Simulation summary

formula; symmetry; case; theory; remark; result
Nb3VN4; P3m1; -; r2SCAN-L; -; N(E) within ~0.4 eV of EF 0.490 states/eV per atom
rhombohedral Ti3Mo2 (0001); R-3m, rhombohedral; thickness t = 13.7 Å; r2SCAN+SOC; -; surface energy 2.45 J m-2
hexagonal ordered V2Ge0.5Si0.5N; P-6m2, hexagonal; neutral vacancy on the vanadium sublattice (v_V) (site 2 of 2), 32-site supercell; r2SCAN+SOC; -; N(E) within ~0.4 eV of EF 0.679 states/eV per atom
vacancy-ordered double perovskite Cs2HfBr6; Fm-3m; -; HSE06; -; volume per atom 38.4 Å³/atom
CuAu-type NbIr; -; zirconium dopant on an iridium site (Zr_Ir), 1-in-16 replacement; LDA; doubtful: it includes the strain energy of another functional's geometry; substitutional energy 1.51 eV
orthorhombic NbW3Mo8 (010); Cmmm, orthorhombic; thickness t = 9.4 Å; r2SCAN+SOC; -; surface energy 3.65 J m-2
tetragonal Ti3IrRh2; P4/mmm, tetragonal; vanadium dopant on a titanium site (next to 8 Rh and 4 Ti), 1-in-12 replacement; v2-sregTM; doubtful; net spin magnetic moment per cell 1.688 μB
Zr5Sb3Se; P63/mcm; neutral Zr vacancy (5-fold site), 36-atom cell; HSE06; -; N(E) within ~0.4 eV of EF 0.479 states/eV per atom
RbZnI3; C2/m; -; EV93; -; computed minimum direct band gap 3.667 eV
BeGeN2; Pna21; -; HSE06; -; "lattice parameter a 5.137 Å; lattice parameter b 5.893 Å; cell parameter along the c axis 4.823 Å; crystallographic density Dx 4.989 g cm⁻³; average nearest-neighbor distance 1.778 Å; shortest nearest-neighbor distance 1.755 Å"
orthorhombic Rb2CdSn; Cmcm, orthorhombic; -; r2SCAN; -; electron band mass 0.59 m₀
3C-BaOsO3; -; neutral vacancy on the barium sublattice (V_Ba), 35-site supercell; HISS; doubtful; net spin magnetic moment per cell 16 μB
TiNb4C4; I4/m; neutral Nb-on-Ti antisite, 36-atom cell; r2SCAN; -; N(E) within ~0.4 eV of EF 0.408 states/eV per atom
trigonal CdZn5SeTe5; P3m1, trigonal; -; MN12-SX; -; "computed largest eigenvalue gap in the neighborhood of the Fermi level 1.805 eV; computed gap between the highest occupied and lowest unoccupied levels 1.805 eV"
CaAuAl; P4/nmm; -; r2SCAN+SOC; -; N(E) within ~0.2 eV of EF 0.478 states/eV per atom
trigonal La3NiIn5; P31m, trigonal; neutral antisite nickel on the indium sublattice (Ni_In) (9-fold site), 27-site supercell; r2SCAN; -; "mean radial shift ⟨Δr⟩ of the defect's first neighbours (negative if inward) -0.129 Å; maximum change in position of a host atom 0.169 Å"
trigonal Zr2S; P-3m1, trigonal; -; PET-MAD-S 1.6 (machine-learned potential); -; volume per atom 20.3 Å³/atom
RbNaMg2P2; P4mm; Cs substituting for Rb, 1 in 8; r2SCAN+D3(BJ)-ATM; -; "computed largest eigenvalue gap in the neighborhood of the Fermi level 1.743 eV; computed gap between the highest occupied and lowest unoccupied levels 1.743 eV"
orthorhombic Cs2PdTeSe; Pmc2_1, orthorhombic; -; r2SCAN+D3(BJ); -; formation energy from the elements -1.00 eV atom⁻¹
Ta4ScV7; Cmm2; close pair; PBEsol; doubtful: the average over energy may be far from the value at the Fermi level itself, and can even change the other way; N(E) within ~0.4 eV of EF 1.299 states/eV per atom
tetragonal ordered Sr0.8Ca0.2S; I4/mmm, tetragonal; neutral hydrogen interstitial (H_i), 30-site supercell; r2SCAN; -; net spin magnetic moment per cell 1 μB
monoclinic PdAu2Zn6 (100); C2/m, monoclinic; thickness t = 16.7 Å; optPBE-vdW; -; computed energy gap 0.00 eV
orthorhombic NbMoCo2Si2; Pmn2_1, orthorhombic; -; TM; -; N(E) within ~0.4 eV of EF 0.615 states/eV per atom
MgLa2Y; C2/m; (100) surface, 7.8 Å film; HSE06; doubtful: it includes the strain energy of another functional's geometry; surface energy 0.81 J m-2
trigonal ZrTiSnS6; P3m1, trigonal; neutral hydrogen interstitial (H_i), 36-site supercell; r2SCAN+D3(BJ); doubtful: the moment doesn't fit the electron count, so bands are partly filled on this k-mesh; computed gap between the highest occupied and lowest unoccupied levels 0.000 eV
cubic CaLaInGa; F-43m, cubic; -; HSE06; -; computed energy gap 0.00 eV
monoclinic Zr5SeS3; Cm, monoclinic; -; SOGGA11; doubtful: it includes the strain energy of another functional's geometry; formation energy from the elements -1.37 eV atom⁻¹
Mg2Cu; Fddd; (010) surface, 6.7 Å film; PET-OMat-S (machine-learned potential); -; surface energy 0.95 J m-2
monoclinic ordered ZnSe0.25S0.75; Cm, monoclinic; -; BEEF-vdW; -; volume per atom 21.4 Å³/atom
cubic Ca6ZrSe8; Fm-3m, cubic; neutral interstitial calcium (Ca_i), 30 atoms per supercell, pure elements as reference; PBEsol; doubtful; E_form -1.97 eV
monoclinic Rh3Cu7; C2/m, monoclinic; -; r2SCAN+D3(BJ)-ATM; -; N(E) within ~0.2 eV of EF 0.873 states/eV per atom
BeZnCd8S4Te6; Pm; -; HLE17; -; electron band mass 0.17 m₀